Calculated properties

- bare β-Ga2O3(010), Hf atom (bonded to 4 N, and to 2 O of the surface) of intact adsorbed Hf(NMe2)4, coverage 0.73 per nm²: r2SCAN+rVV10 (remark: the surface is metastable, as it has a lower form; partly dissociated, with a bond stretched by over 18%; a bond of the surface opens) minimum Hf–N bond length 2.10 Å, maximum Hf–N bond length 2.52 Å, shortest Hf–O bond length to the surface 2.05 Å, maximum bond length r_max(Hf–O_surf) 2.14 Å, height above the topmost non-hydrogen atom of the adsorbate-free surface 1.6 Å